Computed values

Q: What does r2SCAN+rVV10 give for Zr2I3Cl3 (space group Amm2)?
A: The nearest-neighbour bond length d(Zr–Cl) is 2.56 Å and the nearest-neighbour bond length d(Zr–I) is 2.87 Å.

Task: estimate the r2SCAN+rVV10 result for Sc₃CI₅ (space group P-1, No. 2).
Answer: shortest C–C bond length 1.41 Å, nearest-neighbour bond length d(Sc–C) 2.05 Å and nearest-neighbour bond length d(Sc–I) 2.84 Å

Q: What does r2SCAN give for Y₄Fe₃IrSi₄ (space group P-4m2, No. 115)?
A: The nearest-neighbour bond length d(Fe–Si) is 2.39 Å, the nearest-neighbour bond length d(Ir–Si) is 2.39 Å, the nearest-neighbour bond length d(Y–Fe) is 2.96 Å and the nearest-neighbour bond length d(Y–Si) is 2.99 Å.

Task: estimate the r2SCAN result for YNi₈Si₃ (space group C2/c, No. 15).
Answer: nearest-neighbour bond length d(Ni–Si) 2.32 Å, shortest Ni–Ni bond length 2.35 Å and nearest-neighbour bond length d(Y–Ni) 2.93 Å

Task: estimate the r2SCAN result for Ca2Cu4GaSi3 (space group P-4m2).
Answer: nearest-neighbour bond length d(Cu–Si) 2.36 Å, nearest-neighbour bond length d(Cu–Ga) 2.44 Å and nearest-neighbour bond length d(Ca–Si) 3.07 Å

Task: estimate the r2SCAN result for SrPuN2 (space group P63/mmc).
Answer: nearest-neighbour bond length d(Pu–N) 2.38 Å and nearest-neighbour bond length d(Sr–N) 2.73 Å

Q: What does r2SCAN give for LaZn₃ (space group Cmcm, No. 63)?
A: The shortest Zn–Zn bond length is 2.49 Å and the nearest-neighbour bond length d(La–Zn) is 3.10 Å.

Task: estimate the r2SCAN+rVV10 result for La₃AlSe₆ (space group Cmc2₁, No. 36).
Answer: nearest-neighbour bond length d(Al–Se) 2.39 Å and nearest-neighbour bond length d(La–Se) 2.91 Å